formula, symmetry, functional, absolute value of eQV_zz/h at the aluminum nucleus [MHz], highest Al NQR frequency [MHz]
CaAl2Cl8, #142, r²SCAN+rVV10, 3.80, 1.09